| Crystal | Symmetry | Method | Result |
|---|---|---|---|
| CaLaMgZn intermetallic | P4mm | r²SCAN | shear modulus 15.6 GPa; Young's modulus 40.4 GPa; Poisson ratio 0.30; density 3.92 g/cm³; hydrostatic bulk modulus 33.4 GPa; universal anisotropy index 3.7 |
| SmRu$_{2}$B$_{2}$ (samarium ruthenium boride) | Fddd | r²SCAN | resistivity times mean free path along worst axis 40.2 ×10⁻¹⁶ Ω m² |
| Fr$_{2}$NbIBr$_{5}$ | I4mm | r2SCAN+rVV10 | nearest neighbours (Nb–Br) 2.58 Å; nearest neighbours (Nb–I) 2.82 Å; nearest neighbours (Fr–Br) 3.88 Å |
| Y$_{5}$Rh$_{4}$Cu intermetallic | P4/mmm | r²SCAN | mean Bader basin volume (Y) 14.9 Å³; mean Bader basin volume (Rh) 25.7 Å³; mean Bader basin volume (Cu) 23.7 Å³ |
| InCrF3 | P-1 | r2SCAN+U+rVV10 | field gradient Vzz (In) -15.8 ×10²¹ V/m²; field gradient's asymmetry (In) 0.09; quadrupole coupling size (In) 296 MHz; highest NQR line (In) 49.2 MHz; field gradient Vzz (Cr) 1.83 ×10²¹ V/m²; field gradient's asymmetry (Cr) 0.20 |
| MgZrPd6 | P4/mmm | r²SCAN | reflectance (450 nm) 65 %; reflectance (550 nm) 62 %; reflectance (633 nm) 57 %; reflectance (650 nm) 56 % |
| Au$_{6}$In$_{2}$Si (gold indium silicide) | R$\bar{3}$m | r²SCAN | field gradient Vzz (In) -15.3 ×10²¹ V/m²; field gradient's asymmetry (In) 0.00; quadrupole coupling size (In) 286 MHz; highest NQR line (In) 47.7 MHz; field gradient Vzz (Si) 3.08 ×10²¹ V/m²; field gradient's asymmetry (Si) 0.00 |
| TiCoNiSn intermetallic | F$\bar{4}$3m | r²SCAN | states at the Fermi level 0.51 per eV per atom |
| Cu4Au4In | I4/m | r²SCAN | states at the Fermi level per eV per atom of its element (Cu 3d) 0.077; states at the Fermi level per eV per atom of its element (Au 5d) 0.060; states at the Fermi level per eV per atom of its element (In 5s) 0.12; states at the Fermi level per eV per atom of its element (In 5p) 0.33 |
| NdRuSi (neodymium ruthenium silicide) | P4/nmm | r²SCAN | permittivity at 633 nm (ε1) 7.8; permittivity at 633 nm (ε2) 14 |
| Sr2Eu2P2O | I4/mmm | r2SCAN+rVV10 | electrons per atom (filled shells, O 2p) 4.9; band centre from the Fermi level (filled shells, O 2p) -5.18 eV |
| BaP$_{2}$ (barium phosphide) | P2$_{1}$/c | r2SCAN+rVV10 | shear modulus 24.0 GPa; Young's modulus 60.4 GPa; Poisson ratio 0.26; density 4.14 g/cm³; hydrostatic bulk modulus 41.3 GPa; universal anisotropy index 0.36 |